DFT results

[DFT-r2SCAN] Ti₈PtAu₃ [P4/mmm]: electron occupation of the 3d subshell per titanium atom = 2.9, mean energy of the filled titanium 3d states measured from the Fermi level = -1.55 eV, electron occupation of the 5d subshell per platinum atom = 8.9, mean energy of the filled platinum 5d states measured from the Fermi level = -4.42 eV, electron occupation of the 5d subshell per gold atom = 9.6, mean energy of the filled gold 5d states measured from the Fermi level = -5.36 eV
[r2SCAN+U] Ag2ZnMnO4 [P2/m]: mean atoms-in-molecules (AIM) charge on Ag = 0.54 e, mean atoms-in-molecules (AIM) charge on Zn = 1.37 e, mean atoms-in-molecules (AIM) charge on Mn = 2.00 e, mean atoms-in-molecules (AIM) charge on O = -1.11 e